When PtBi4 (C2/c, monoclinic) is calculated with r2SCAN+rVV10, the average Pt Bader charge is -0.92 e and the average Bi Bader charge is 0.23 e.
We ran r2SCAN+rVV10 on In3PaBr7 (Cm, monoclinic) and found that its average In Bader charge is 0.75 e, its average Pa Bader charge is 2.31 e and its average Br Bader charge is -0.65 e.
We ran DFT-r2SCAN on LiAcO2 (Cmcm, orthorhombic) and found that its average Li Bader charge is 0.87 e, its average Ac Bader charge is 2.19 e and its average O Bader charge is -1.53 e.
We ran DFT-r2SCAN on Sr2LaRh (P4/nmm, tetragonal) and found that its average Sr Bader charge is 0.22 e, its average La Bader charge is 1.24 e and its average Rh Bader charge is -1.69 e.
We ran r2SCAN+rVV10 on AgAlBr3Cl (P1) and found that its average Ag Bader charge is 0.52 e, its average Al Bader charge is 2.38 e, its average Br Bader charge is -0.71 e and its average Cl Bader charge is -0.78 e.
We ran DFT-r2SCAN on YbCuW2O8 (P2/c, monoclinic) and found that its average Yb Bader charge is 2.11 e, its average Cu Bader charge is 1.05 e, its average W Bader charge is 3.08 e and its average O Bader charge is -1.16 e.
When Hf2Pt9Al (P4/mmm) is calculated with DFT-r2SCAN, the average Hf Bader charge is 2.00 e, the average Pt Bader charge is -0.68 e and the average Al Bader charge is 2.09 e.
We ran DFT-r2SCAN on Y3Pd5Cu2 (P4/mbm, tetragonal) and found that its average Y Bader charge is 1.72 e, its average Pd Bader charge is -0.95 e and its average Cu Bader charge is -0.20 e.
When CsCl-type TiRu is calculated with DFT-r2SCAN, the average Ti Bader charge is 1.45 e and the average Ru Bader charge is -1.45 e.
We ran r2SCAN+U+rVV10 on MnNpI6 (P-31m, trigonal) and found that its average Mn Bader charge is 1.18 e, its average Np Bader charge is 1.88 e and its average I Bader charge is -0.51 e.
We ran r2SCAN+rVV10 on Rb2ZrTe3 (C2/c, monoclinic) and found that its average Rb Bader charge is 0.80 e, its average Zr Bader charge is 1.76 e and its average Te Bader charge is -1.12 e.
When Sc2Ni2Al (C2/c, monoclinic) is calculated with DFT-r2SCAN, the average Sc Bader charge is 1.50 e, the average Ni Bader charge is -1.84 e and the average Al Bader charge is 0.67 e.
We ran r2SCAN+rVV10 on RbTe2F9 (P-1, triclinic) and found that its average Rb Bader charge is 0.94 e, its average Te Bader charge is 2.79 e and its average F Bader charge is -0.72 e.
When V12MoSn3 (Pmmm, orthorhombic) is calculated with DFT-r2SCAN, the average V Bader charge is 0.41 e, the average Mo Bader charge is -1.28 e and the average Sn Bader charge is -1.22 e.
We ran DFT-r2SCAN on MgPtAuIn (F-43m, cubic) and found that its average Mg Bader charge is 1.64 e, its average Pt Bader charge is -1.39 e, its average Au Bader charge is -1.01 e and its average In Bader charge is 0.76 e.
When Zr6P2O (C2/m, monoclinic) is calculated with DFT-r2SCAN, the average Zr Bader charge is 0.92 e, the average P Bader charge is -2.01 e and the average O Bader charge is -1.48 e.
We ran r2SCAN+U on NaBa3Pu2O9 (P1) and found that its average Na Bader charge is 0.87 e, its average Ba Bader charge is 1.60 e, its average Pu Bader charge is 2.56 e and its average O Bader charge is -1.20 e.
When Ca6Ga2Bi (Immm, orthorhombic) is calculated with DFT-r2SCAN, the average Ca Bader charge is 1.19 e, the average Ga Bader charge is -2.30 e and the average Bi Bader charge is -2.17 e.
We ran r2SCAN+rVV10 on LiIn2PaSe4 (P2/m, monoclinic) and found that its average Li Bader charge is 0.90 e, its average In Bader charge is 0.64 e, its average Pa Bader charge is 2.10 e and its average Se Bader charge is -1.07 e.
When ReSi2O3(PO4)3 (P-1, triclinic) is calculated with DFT-r2SCAN, the average Re Bader charge is 3.13 e, the average Si Bader charge is 3.38 e, the average P Bader charge is 3.93 e and the average O Bader charge is -1.45 e.
We ran r2SCAN+rVV10 on HgNO3 (P21, monoclinic) and found that its average Hg Bader charge is 0.72 e, its average N Bader charge is 0.89 e and its average O Bader charge is -0.54 e.
When C8H8ClCuN2 (P-1, triclinic) is calculated with r2SCAN+rVV10, the average N Bader charge is -1.33 e, the average H Bader charge is 0.12 e, the average Cu Bader charge is 0.58 e, the average C Bader charge is 0.23 e and the average Cl Bader charge is -0.66 e.
We ran DFT-r2SCAN on La2Ir3Al9 (C2/c) and found that its average La Bader charge is 1.27 e, its average Ir Bader charge is -4.70 e and its average Al Bader charge is 1.29 e.
We ran DFT-r2SCAN on IrIn5 (I4/mcm, tetragonal) and found that its average Ir Bader charge is -1.29 e and its average In Bader charge is 0.26 e.
We ran DFT-r2SCAN on half-Heusler MgNiSb and found that its average Mg Bader charge is 1.60 e, its average Ni Bader charge is -0.90 e and its average Sb Bader charge is -0.69 e.
When Y5As4Te (C2/m, monoclinic) is calculated with r2SCAN+rVV10, the average Y Bader charge is 1.79 e, the average As Bader charge is -1.89 e and the average Te Bader charge is -1.40 e.
When Mg3Zn2Al (Fd-3m, cubic) is calculated with DFT-r2SCAN, the average Mg Bader charge is 1.29 e, the average Zn Bader charge is -2.03 e and the average Al Bader charge is 0.20 e.
When Li2BeH4 (I-42m, tetragonal) is calculated with DFT-r2SCAN, the average Li Bader charge is 0.89 e, the average Be Bader charge is 1.62 e and the average H Bader charge is -0.85 e.
We ran DFT-r2SCAN on Sr2RhIrZn6 (R-3m, rhombohedral) and found that its average Sr Bader charge is 1.44 e, its average Rh Bader charge is -1.15 e, its average Ir Bader charge is -1.51 e and its average Zn Bader charge is -0.04 e.
When Na3Eu3GaSb4 (P63mc, hexagonal) is calculated with r2SCAN+rVV10, the average Na Bader charge is 0.80 e, the average Eu Bader charge is 1.28 e, the average Ga Bader charge is 0.15 e and the average Sb Bader charge is -1.60 e.
When Sr2Pt3O9 (I23, cubic) is calculated with DFT-r2SCAN, the average Sr Bader charge is 1.69 e, the average Pt Bader charge is 1.75 e and the average O Bader charge is -0.96 e.
When MoP3O9 (Cc, monoclinic) is calculated with r2SCAN+U, the average Mo Bader charge is 2.17 e, the average P Bader charge is 3.90 e and the average O Bader charge is -1.54 e.